First-principles data

r2SCAN meta-GGA gives Sc2Pt12Ge7 [P-6] a mean Sc Bader volume of 11.4 Å³, a mean Pt Bader volume of 19.4 Å³ and a mean Ge Bader volume of 12.6 Å³.
r2SCAN+rVV10 predicts that AtTe4V [P-1] has a magnitude of the V spin magnetic moment with spin-orbit coupling of 1.38 μ_B.
r2SCAN meta-GGA gives CeGa5Pd [P4/mmm] a mean atomic volume of 18.9 A^3/atom.
r2SCAN+rVV10 gives La4Cu3Bi8 [P-4m2] a DOS at the Fermi level (SOC included) of 0.37 per eV per atom.
r2SCAN+U gives Br6KPuRb [Cc] a calculated band-gap energy of 1.31 eV.
r2SCAN+rVV10 gives AsSSb2Y4 [P2/m] a spectral reflectance R(λ) at 450 nm of 34 %, a spectral reflectance R(λ) at 550 nm of 33 %, a spectral reflectance R(λ) at 633 nm of 34 % and a spectral reflectance R(λ) at 650 nm of 34 %.
r2SCAN+rVV10 gives Se4TeTi [Imma] an electric field gradient V_zz at Ti of 1.00 ×10²¹ V/m², a titanium electric field gradient (EFG) asymmetry parameter of 0.17, a modulus of the titanium nuclear quadrupole coupling e²Qq/h of 5.99 MHz, a Ti NQR frequency ν_NQR (highest line) of 1.28 MHz, an electric field gradient V_zz at Te of -5.96 ×10²¹ V/m² and a tellurium electric field gradient (EFG) asymmetry parameter of 0.45.
r2SCAN meta-GGA predicts that švenekite (As2CaH4O8) has an effective mass of holes at an angle of 6° to [1−10] of 7.7 m0, an effective mass of holes at an angle of 26° to [110] of 16 m0 and a hole effective mass at 8 degrees from the crystallographic c direction of 20 m0.